Task: estimate the HISS result for O-deficient site (V_O) with added N close to the a-ZrO2/a-SiO2 interface (0.3 Å from interface 1 on the amorphous ZrO2 side) (remark: one site in one model; a metastable level in HSE06; the defect moves or rebonds away from this site; includes a wider rearrangement of the stack; the same calculation in HSE06 missed its lab check).
Answer: transition level above valence band of amorphous ZrO2 (+3/+2) 1.98 eV and transition level above valence band of amorphous ZrO2 (+2/+1) 1.71 eV

Task: estimate the DFT-r2SCAN result for substitutional B on the Ga site (BGa) in corundum-type Ga2O3 (net charge +4, off-centre B in the optimised geometry) (remark: rough, as an atom is too loosely held to be harmonic).
Answer: on-site force constant of B (softest direction) 17.0 eV/Å², on-site force constant of B (intermediate direction) 32.1 eV/Å² and on-site force constant of B (stiffest direction) 42.3 eV/Å²

Task: estimate the harmonic transition-state theory on r2SCAN+rVV10//rev-vdW-DF2 result for the reaction Ru(dmbd)(CO)3* → Ru(dmbd)(CO)2* + CO* on Al-terminated RuAl(100) precovered with 6.2 CH3 per nm² (1.61 nm² cell, dmbd: 2,3-dimethylbutadiene) (remark: the same calculation in rev-vdW-DF2 missed its lab check on clean surfaces' barriers; the barrier may be too high, as the path starts above the reactants' lowest state; a lower path may have been missed; DFT didn't follow the whole path; may be too fast, as any rise to the separated fragments isn't counted).
Answer: log10 of the forward rate constant in s⁻¹ (200 °C) -1.9, log10 of the forward rate constant in s⁻¹ (300 °C) 0.4, log10 of the forward rate constant in s⁻¹ (400 °C) 2.0 and log10 of the reaction probability per collision from the gas (300 °C, if the layer doesn't block it) -10.9

Q: What does rev-vdW-DF2 give for the band of the Si-N stretch of N bonded to two C and Si (mixed with the N-C stretch of CH3 bonded to N; one mode per cell) at the reacting site after the step Hf(NEtMe)4 → Hf(NEtMe)3* + NEtMe* on bare p(2x2) Si(100) slab with buckled Si–Si dimers (cell area 1.2 nm²) (remark: the product may have lower forms)?
A: The harmonic wavenumber is 651 cm-1.